Calculated properties

Crystal & Symmetry & Case & Theory & Result \\
\hline
GaN & #186 & wurtzite structure, in tension along [10-10], other stresses relaxed & DFT (r2SCAN) & interatomic distance of the most elongated Ga-N neighbor pair at 12.5% strain in tension 2.088 angstrom; interatomic distance of the most elongated Ga-N neighbor pair at 15% strain in tension 2.137 angstrom; interatomic distance of the most elongated Ga-N neighbor pair at 17.5% strain in tension 2.203 angstrom; interatomic distance of the most elongated Ga-N neighbor pair at 20% strain in tension 2.299 angstrom; interatomic distance of the most elongated Ga-N neighbor pair at 22.5% strain in tension 2.578 angstrom \\
AlN & P63mc & ordered alloy with Ga on 1 of 6 Al sites, wurtzite structure, neutral Al5GaN6 cell of symmetry P31m, in tension along [0001], other stresses relaxed & DFT (r2SCAN) & interatomic distance of the most elongated Ga-N neighbor pair at 12.5% strain in tension 2.198 angstrom; interatomic distance of the most elongated Ga-N neighbor pair at 15% strain in tension 2.332 angstrom; interatomic distance of the most elongated Ga-N neighbor pair at 16.2% strain in tension 2.379 angstrom; interatomic distance of the most elongated Ga-N neighbor pair at 17.5% strain in tension 3.793 angstrom \\